V₂Ti₂C₃ (C2/m) | r²SCAN-L (remark: doubtful: it includes the strain energy of another functional's geometry) | formation energy -0.81 eV atom⁻¹
GaMg₂ (101̄0) surface (P6̄2m), 13.4 Å film | DFT-PBEsol | E_vac − EF 3.88 eV
KRb₄H₅ (R3̄m), Ba-for-Rb substitution (site 2 of 2), 1 in 12 | hybrid DFT (HSE06) (remark: doubtful: it includes the strain energy of another functional's geometry) | ΔE_sub 0.31 eV
Pt₃NaO₄ (Pm3̄n), Sn-for-Pt substitution, 1 in 12 | r²SCAN+rVV10 | ΔE_sub -1.97 eV
Th3P4-type La₃Te₄, neutral interstitial Ar atom, 28-atom cell | DFT (r2SCAN) | largest displacement of a host atom 0.343 Å
Hf2FeIr (Fm-3m), Zr substituting for Hf, 1 in 16 | BEEF-vdW | average DOS within approximately ±0.4 eV of the Fermi level 0.530 states/eV per atom | degree of spin polarisation around EF 42.94 % | total spin moment per cell 7.788 μB | largest on-site spin moment 1.394 μB
NbPtGe (Pnma), (010) surface, 5.9 Å film | MACE-MPA-0 (machine-learned potential) | surface energy γ 1.78 J/m²
famatinite-type Cu₃AsSe₄ | LDA (VWN) | average DOS within approximately ±0.4 eV of the Fermi level 0.390 states/eV per atom